Simulation summary

formula & case & functional & remark & energy of the equally strained parent crystal relative to the unstrained bulk monoclinic (P21/c) phase [meV per cation] \\
\hline
isolated slab with 8 metal-atom layers built from bulk ferroelectric Pca21 HfO$_2$ in the (101) orientation & polarization axis c, +1.5% applied biaxial strain, adsorbate-free & one-shot HSE06 on r2SCAN+rVV10 orbitals and geometries & not checked against measurements & 87.4 \\